Computed values

formula & symmetry & case & theory & remark & result \\
\hline
aluminum phosphide (AlP) & F$\bar{4}$3m, no. 216 & tensile loading in the [100] direction, uniaxial stress state & HSE06 on r2SCAN geometries & past the first instability in r2SCAN; on a coarse k-mesh that may miss the band edges & energy gap E$_{g}$ at the strain of maximum r2SCAN stress 0.00 eV \\
zirconia (ZrO$_{2}$) & Pca2$_{1}$, no. 29 & polar orthorhombic, shortest axis b and longest a, shear system (110)[001], other five stress components relaxed & HSE06 on r2SCAN geometries & on a coarse k-mesh that may miss the band edges & energy gap E$_{g}$ at the strain of maximum r2SCAN stress 5.44 eV \\
gallium antimonide (GaSb) & F$\bar{4}$3m, no. 216 & biaxial tension, ε$_{xx}$ = ε$_{yy}$, σ$_{zz}$ = 0, z ⊥ (100) & HSE06 on r2SCAN geometries & on a coarse k-mesh that may miss the band edges & energy gap E$_{g}$ at the strain of maximum r2SCAN stress 0.00 eV \\
silicon (Si) & Fd$\bar{3}$m, no. 227 & (111) cleavage through a layer of substitutional As on Si sites, 3.9 As atoms/nm² (1 per 2 primitive surface cells), charge-neutral supercell, cleaved between atomic layers 2.36 Å apart & r2SCAN & on a k-mesh that may miss the band edges & computed band gap at a rigid opening of 0.25 Å 0.00 eV; computed band gap at a rigid opening of 0.45 Å 0.00 eV; computed band gap at a rigid opening of 0.65 Å 0.00 eV; computed band gap at a rigid opening of 0.9 Å 0.00 eV; computed band gap at a rigid opening of 1.4 Å 0.00 eV; computed band gap at a rigid opening of 2.2 Å 0.16 eV \\